We ran PBEsol on orthorhombic GaPt$_{5}$ in Cmmm and found that its density of states within about 0.2 eV of the Fermi level is 0.862 states/eV per atom, its shear modulus (Hill average) is 70.91 GPa, its Young's modulus (Hill average) is 195.1 GPa, its Poisson's ratio (Hill average) is 0.375, its longitudinal speed of sound in a polycrystal is 4.270 km/s and its transverse speed of sound in a polycrystal is 1.907 km/s.

We ran PBEsol on monoclinic CdMg$_{2}$Se$_{4}$Zn in Cm and found that its static dielectric constant is 8.8.

When monoclinic Ge$_{4}$HfMo in C2/m is calculated with PBEsol, the elastic Debye temperature is 437.6 K.

We ran SOGGA11 on In3GaAs3Sb in Pm (+0.75% uniaxial strain along [001]) (remark: without LO-TO splitting) and found that its highest zone-center phonon is 241 cm-1.